Calculated properties

We ran r2SCAN on a neutral Pt vacancy (next to 10 Cu and 2 Pt) in Pt3Cu5 in Cmmm (32-atom cell) and found that its mean radial shift ⟨Δr⟩ of the defect's first neighbours (negative if inward) is -0.047 angstrom and its displacement d_max of the most displaced host atom is 0.074 angstrom.
We ran r2SCAN on a neutral Ta_Ru center in Mn₄RuTa in No. 216 (24-atom cell) and found that its mean radial shift ⟨Δr⟩ of the defect's first neighbours (negative if inward) is 0.027 angstrom and its displacement d_max of the most displaced host atom is 0.051 angstrom.
We ran r2SCAN on a neutral S_Te center (site 3 of 4) in Cd₆HgS₃Te₄ in No. 160 (42-atom cell) and found that its mean radial shift ⟨Δr⟩ of the defect's first neighbours (negative if inward) is -0.224 angstrom and its displacement d_max of the most displaced host atom is 0.319 angstrom.
When a neutral Va_C center (next to 2 Nb, 3 Ta and 1 Ti) in C₆Nb₂Ta₃Ti in No. 2 (24-atom cell) is calculated with r2SCAN, the mean radial shift ⟨Δr⟩ of the defect's first neighbours (negative if inward) is 0.056 angstrom and the displacement d_max of the most displaced host atom is 0.076 angstrom.
When a neutral Ac vacancy in AcOCl in P4/nmm (24-atom cell) is calculated with r2SCAN, the mean radial shift ⟨Δr⟩ of the defect's first neighbours (negative if inward) is 0.166 angstrom and the displacement d_max of the most displaced host atom is 0.169 angstrom.
When a neutral Va_C center in AsC₂SeTi₄ in No. 187 (32-atom cell) is calculated with r2SCAN, the mean radial shift ⟨Δr⟩ of the defect's first neighbours (negative if inward) is 0.086 angstrom and the displacement d_max of the most displaced host atom is 0.090 angstrom.
When a neutral Va_Pt center (site 1 of 2) in Pt₄Se₁₀Ti in No. 164 (45-atom cell) is calculated with r2SCAN+D3(BJ), the mean radial shift ⟨Δr⟩ of the defect's first neighbours (negative if inward) is 0.041 angstrom and the displacement d_max of the most displaced host atom is 0.371 angstrom.
We ran r2SCAN on a neutral Va_Mo center in C₃Mo₂Ta₂ in No. 2 (28-atom cell) and found that its mean radial shift ⟨Δr⟩ of the defect's first neighbours (negative if inward) is -0.005 angstrom and its displacement d_max of the most displaced host atom is 0.101 angstrom.
When a neutral Va_S center (next to 5 Ba and 1 Sn) in Ba₃S₄Sn in No. 25 (32-atom cell) is calculated with r2SCAN, the mean radial shift ⟨Δr⟩ of the defect's first neighbours (negative if inward) is -0.041 angstrom and the displacement d_max of the most displaced host atom is 0.693 angstrom.
When a neutral Va_As center (next to 4 In) in As₃Ga₂In₅Sb₄ in No. 8 (42-atom cell) is calculated with r2SCAN, the mean radial shift ⟨Δr⟩ of the defect's first neighbours (negative if inward) is -0.383 angstrom and the displacement d_max of the most displaced host atom is 1.085 angstrom.
When a neutral Va_S center in SZr₂ in No. 194 (24-atom cell) is calculated with r2SCAN, the mean radial shift ⟨Δr⟩ of the defect's first neighbours (negative if inward) is -0.064 angstrom and the displacement d_max of the most displaced host atom is 0.065 angstrom.
When a neutral Va_Si center (next to 4 Nb, 5 Si and 1 W) in MoNb₂Si₈W in No. 35 (36-atom cell) is calculated with r2SCAN, the mean radial shift ⟨Δr⟩ of the defect's first neighbours (negative if inward) is 0.025 angstrom and the displacement d_max of the most displaced host atom is 0.096 angstrom.